First-principles data

- orthorhombic TaCoGe in Pnma, No. 62: PBEsol density of states within about 0.4 eV of the Fermi level 0.527 states/eV per atom
- LaZnIn in P63mc, Cd substituting for In, 1 in 8: HSE06 density of states within about 0.4 eV of the Fermi level 0.459 states/eV per atom
- orthorhombic ordered HfAl2.5Ga0.5 in C222, No. 21: r²SCAN density of states within about 0.4 eV of the Fermi level 0.316 states/eV per atom, energy of mixing from HfGa3 and HfAl3 in the I4/mmm structure 5.723 meV/atom
- orthorhombic Sc3Cu in Immm, No. 71, neutral scandium self-interstitial (Sc(i)), periodic cell with 36 atoms: SG4 density of states within about 0.4 eV of the Fermi level 1.274 states/eV per atom
- hexagonal Zr4RuAlC2 in P-6m2, No. 187, nitrogen on the carbon site (N(C)), 1 out of 8: MS1 density of states within about 0.4 eV of the Fermi level 0.511 states/eV per atom
- hexagonal Zr5Ir3 in P6_3/mcm, No. 193, gold on the iridium site (Au(Ir)), Au doping level: 8.33%: vdW-DF-cx density of states within about 0.4 eV of the Fermi level 0.908 states/eV per atom
- tetragonal NbMo11Al4 in I-42m, No. 121, neutral niobium antisite on the molybdenum site (Nb(Mo)) (site 3 of 3), periodic cell with 32 atoms: HSE06 (remark: doubtful: the average over energy may be far from the value at the Fermi level itself, and can even change the other way) density of states within about 0.4 eV of the Fermi level 0.295 states/eV per atom
- tetragonal Be12Au in I4/mmm, No. 139, neutral interstitial nitrogen atom (N(i)), periodic cell with 52 atoms: HSE06 density of states within about 0.4 eV of the Fermi level 0.165 states/eV per atom
- orthorhombic Zr5Rh2Pt in Fmmm, No. 69, neutral interstitial boron atom (B(i)), periodic cell with 32 atoms: r²SCAN density of states within about 0.4 eV of the Fermi level 1.006 states/eV per atom
- cubic chromium nitride, arsenic on the chromium site (As(Cr)), 1 out of 16: LDA (remark: not the ground state) density of states within about 0.4 eV of the Fermi level 1.011 states/eV per atom, spin polarisation near the Fermi level 51.04 %, net spin moment of the cell 31.38 μB, largest spin moment on one atom 2.108 μB
- monoclinic Ti3Ta3Ge4 in C2, No. 5, silicon on the germanium site (Si(Ge)) (site 2 of 3), 1 out of 12: vdW-DF3-opt1 density of states within about 0.4 eV of the Fermi level 0.406 states/eV per atom
- cubic V6IrAl in Pm-3, No. 200, neutral vanadium monovacancy (v(V)), periodic cell with 32 atoms: HSE06 density of states within about 0.4 eV of the Fermi level 0.646 states/eV per atom
- trigonal NbGeC2 in P3m1, No. 156, tantalum on the niobium site (Ta(Nb)) (site 2 of 4), Ta doping level: 25%: MS2 density of states within about 0.4 eV of the Fermi level 0.294 states/eV per atom
- VMo2TaS8 in P-6m2, neutral Ta interstitial, 36-atom cell: r2SCAN+D3(BJ) density of states within about 0.4 eV of the Fermi level 0.309 states/eV per atom, spin polarisation near the Fermi level 7.48 %, net spin moment of the cell 4.766 μB, largest spin moment on one atom 1.061 μB
- tetragonal ordered Sc3In0.25Al0.75 in P4/mmm, No. 123: r2SCAN+SOC density of states within about 0.4 eV of the Fermi level 1.313 states/eV per atom
- rhombohedral HfNbTi3C5 in R3m, No. 160: PBEsol density of states within about 0.4 eV of the Fermi level 0.225 states/eV per atom
- rhombohedral Ca2Pt3Cu in R-3m, No. 166, neutral platinum antisite on the calcium site (Pt(Ca)), periodic cell with 24 atoms: r²SCAN density of states within about 0.4 eV of the Fermi level 0.418 states/eV per atom
- TaW2N3 in P3m1: PBEsol density of states within about 0.4 eV of the Fermi level 0.620 states/eV per atom
- trigonal Pd2Ge in P31m, No. 157, indium on the germanium site (In(Ge)) (site 1 of 2), 1 out of 9: TM density of states within about 0.4 eV of the Fermi level 0.282 states/eV per atom
- TaFeAs in Pnma, Sc substituting for Ta, 1 in 8: HSE06 density of states within about 0.4 eV of the Fermi level 0.287 states/eV per atom
- monoclinic Si6CSn3Ge2 in C2, No. 5: LDA density of states within about 0.4 eV of the Fermi level 0.112 states/eV per atom
- orthorhombic Sc4CSe3 in Cmmm, No. 65: r2SCAN+D3(BJ)-ATM density of states within about 0.4 eV of the Fermi level 0.344 states/eV per atom
- monoclinic TiAu4 in C2/m, No. 12, palladium on the titanium site (Pd(Ti)), 1 out of 6: HSE03 density of states within about 0.4 eV of the Fermi level 0.335 states/eV per atom
- tetragonal Pt2AuCu5 in I4/mmm, No. 139, zinc on the copper site (Zn(Cu)) (next to 8 Cu and 4 Pt), 1 out of 20: PBEsol density of states within about 0.4 eV of the Fermi level 0.409 states/eV per atom